Computed values

Mg<sub>3</sub>Pd<sub>2</sub>Zn<sub>3</sub> [Cmcm, No. 63] by r²SCAN -> palladium 4d occupation number per atom 9.6, barycentre of the filled part of the Pd 4d band referenced to the Fermi energy -3.26 eV, zinc 3d occupation number per atom 10, barycentre of the filled part of the Zn 3d band referenced to the Fermi energy -7.48 eV
LaPtBi [P63mc] by r2SCAN+rVV10 -> bismuth 6s occupation number per atom 1.6, barycentre of the filled part of the Bi 6s band referenced to the Fermi energy -11.76 eV, bismuth 6p occupation number per atom 3.4, barycentre of the filled part of the Bi 6p band referenced to the Fermi energy -3.37 eV
MgVNi<sub>14</sub> [P4/mmm, No. 123] by r²SCAN -> vanadium 3d occupation number per atom 3.9, barycentre of the filled part of the V 3d band referenced to the Fermi energy -2.63 eV, nickel 3d occupation number per atom 8.8, barycentre of the filled part of the Ni 3d band referenced to the Fermi energy -2.25 eV
NpN<sub>2</sub> [Fm-3m, No. 225] by r²SCAN -> neptunium 6d occupation number per atom 1.7, barycentre of the filled part of the Np 6d band referenced to the Fermi energy -4.21 eV, neptunium 5f occupation number per atom 3.7, barycentre of the filled part of the Np 5f band referenced to the Fermi energy -1.87 eV, nitrogen 2p occupation number per atom 3.5, barycentre of the filled part of the N 2p band referenced to the Fermi energy -3.21 eV
superfluorous phase B (Mg<sub>10</sub>Si<sub>3</sub>O<sub>14</sub>F<sub>4</sub>) by r²SCAN -> silicon 3p occupation number per atom 0.9, occupied Si 3p band center relative to the valence band maximum -4.08 eV, oxygen 2p occupation number per atom 5.4, occupied O 2p band center relative to the valence band maximum -2.34 eV, fluorine 2p occupation number per atom 5.8, occupied F 2p band center relative to the valence band maximum -4.35 eV
KAgSe [P6<sub>3</sub>/mmc, No. 194] by r2SCAN+rVV10 -> potassium 3p occupation number per atom 6.0, occupied K 3p band center relative to the valence band maximum -14.13 eV, silver 4d occupation number per atom 9.8, occupied Ag 4d band center relative to the valence band maximum -4.13 eV, selenium 4p occupation number per atom 5.1, occupied Se 4p band center relative to the valence band maximum -2.51 eV
TiNbGaAl [Pmmm, No. 47] by r²SCAN -> gallium 4p occupation number per atom 2.4, barycentre of the filled part of the Ga 4p band referenced to the Fermi energy -3.32 eV, aluminum 3p occupation number per atom 2.2, barycentre of the filled part of the Al 3p band referenced to the Fermi energy -3.44 eV
Mg<sub>2</sub>Au<sub>3</sub>Sn [P4/mmm, No. 123] by r²SCAN -> gold 5d occupation number per atom 9.8, barycentre of the filled part of the Au 5d band referenced to the Fermi energy -5.08 eV, tin 5s occupation number per atom 1.8, barycentre of the filled part of the Sn 5s band referenced to the Fermi energy -6.93 eV, tin 5p occupation number per atom 2.9, barycentre of the filled part of the Sn 5p band referenced to the Fermi energy -3.80 eV
Tl<sub>8</sub>HgO<sub>4</sub> [C2/m, No. 12] by r2SCAN+rVV10 -> thallium 6s occupation number per atom 1.6, barycentre of the filled part of the Tl 6s band referenced to the Fermi energy -4.77 eV, thallium 6p occupation number per atom 1.0, barycentre of the filled part of the Tl 6p band referenced to the Fermi energy -3.56 eV, mercury 5d occupation number per atom 9.9, barycentre of the filled part of the Hg 5d band referenced to the Fermi energy -6.57 eV
RbSrHgBi [F-43m, No. 216] by r2SCAN+rVV10 -> bismuth 6p occupation number per atom 4.7, occupied Bi 6p band center relative to the valence band maximum -0.79 eV
Ca<sub>3</sub>MgZn<sub>8</sub> [R3m, No. 160] by r²SCAN -> zinc 3d occupation number per atom 10, barycentre of the filled part of the Zn 3d band referenced to the Fermi energy -7.45 eV
TaNb<sub>12</sub>Sb<sub>3</sub> [Pmmm, No. 47] by r²SCAN -> antimony 5p occupation number per atom 3.3, barycentre of the filled part of the Sb 5p band referenced to the Fermi energy -4.26 eV
La<sub>4</sub>AuGa<sub>12</sub> [Im-3m, No. 229] by r²SCAN -> gallium 4s occupation number per atom 1.1, barycentre of the filled part of the Ga 4s band referenced to the Fermi energy -5.95 eV, gallium 4p occupation number per atom 1.9, barycentre of the filled part of the Ga 4p band referenced to the Fermi energy -2.99 eV
Pt8Si [I4/mmm] by r²SCAN -> platinum 5d occupation number per atom 8.9, barycentre of the filled part of the Pt 5d band referenced to the Fermi energy -3.57 eV, silicon 3p occupation number per atom 2.6, barycentre of the filled part of the Si 3p band referenced to the Fermi energy -5.63 eV
BaPt<sub>3</sub>As [Cmcm, No. 63] by r²SCAN -> barium 5p occupation number per atom 6.0, barycentre of the filled part of the Ba 5p band referenced to the Fermi energy -13.01 eV, platinum 5d occupation number per atom 9.1, barycentre of the filled part of the Pt 5d band referenced to the Fermi energy -3.17 eV, arsenic 4s occupation number per atom 1.7, barycentre of the filled part of the As 4s band referenced to the Fermi energy -12.16 eV
germanium selenide [Imm2, No. 44] by r2SCAN+rVV10 -> germanium 4s occupation number per atom 1.8, occupied Ge 4s band center relative to the valence band maximum -6.96 eV, germanium 4p occupation number per atom 2.0, selenium 4p occupation number per atom 4.3, occupied Se 4p band center relative to the valence band maximum -3.17 eV